Computed values

Calculations on InWO4 (Pnma) (compare: mixture) with PBEsol yield a V0 (PBEsol) of 16.73 Å3/atom and a PBEsol formation energy of -1.878 eV/atom.

With PBEsol, we obtain for Mg5Al6O14 (C2/m) (compare: mixture) a V0 (PBEsol) of 9.47 Å3/atom and a PBEsol formation energy of -2.947 eV/atom.